At the DFT (r2SCAN) level, Cu2Al3 (P-3m1) (+2% uniaxial strain along [11-20]) shows an average strain perpendicular to the loading direction of -0.489 %. At the DFT (r2SCAN) level, tetragonal PtPdNi2Si2 (P4mm) (-0.8% uniaxial strain along [001]) shows an average strain perpendicular to the loading direction of 0.289 %. According to DFT (r2SCAN), trigonal Ga2AsSb (P3m1) (-1.2% uniaxial strain along [11-20]) has an average strain perpendicular to the loading direction of 0.298 %. According to DFT (PBEsol), tetragonal Sr4Sb2O (I4mm) (+1% uniaxial strain along [001]) has an average strain perpendicular to the loading direction of -0.219 %.